PET-OMat-S (machine-learned potential) run on AlICl₆ (P2₁, no. 4), Br substitutional on I, 1 out of 6 (remark: doubtful: it includes the strain energy of another functional's geometry) finished: substitutional energy = 1.08 eV
HSE06 run on rhombohedral Bi (R-3m), Rh substituting for Bi, 1 in 32 finished: substitutional energy = 0.65 eV
r2SCAN+D4 run on Mg3HgSe4 (P-43m), Ga substituting for Hg, 1 in 4 finished: substitutional energy = 0.24 eV
HSE06 run on Bi₂SSeI₂, Br substitutional on I (site 2 of 2) in a sheet, 1 out of 12 finished: substitutional energy = -0.32 eV
MACE-MPA-0 (machine-learned potential) run on Ba2CuSi2O7 (P-421m), Cl substituting for O (site 1 of 3), 1 in 28 finished: substitutional energy = 3.46 eV
r²SCAN run on CaNi2Cu4 (I4/mmm), Fe substituting for Ni, 1 in 8 finished: substitutional energy = 0.21 eV
r²SCAN run on platinum selenide Pt₃Se₄ (I4₁/amd, no. 141), Ni substitutional on Pt (6-fold site), 1 out of 12 (remark: doubtful: it includes the strain energy of another functional's geometry) finished: substitutional energy = 0.07 eV
TM run on cesium ytterbium sulfide CsYbS₂ (P6₃/mmc, no. 194), As substitutional on S, 1 out of 16 (remark: doubtful: it includes the strain energy of another functional's geometry) finished: substitutional energy = 3.71 eV